Computed values

Task: estimate the DFT (PBEsol) result for ordered Cd0.875Zn0.125S0.5Te0.5 (R3m) (+3% uniaxial strain parallel to [0001]).
Answer: lattice parameter along the a axis 4.267 Å, cell length c 87.81 Å, mass density 5.365 g cm⁻³, nearest-neighbor distance averaged over all atoms 2.605 Å, minimum distance from Zn to its nearest neighbors 2.334 Å and maximum distance from Zn to its first-shell neighbors 2.538 Å

Q: What does DFT (PBEsol) give for Al5NP3As (Imm2)?
A: The average electron effective mass is 0.27 mₑ.